Computed values

## Mo at the coincidence interface of Cu(111) with N-terminated WC-type TaN(0001), one solute atom per 0.66 nm², matched at 4:3 surface cells, rotated by 30°, TaN strained by -0.6% and -0.6%
PBEsol results
remark: the same calculation in r2SCAN missed its lab check; an idealized interface, with no sites tried inside the TaN; the two sides sheared, so it depends on the coverage; the fracture surfaces are metastable
Rice-Wang embrittlement energy per solute atom, signed negative for embrittlers and positive for cohesion enhancers, solute ending up on the TaN fracture surface: -0.75 eV